MACE-MPA-0 (machine-learned potential) gives a (001)-oriented K2NiF4-type dicalcium silicate surface (11.6 Å film) a surface energy of 0.77 J/m2.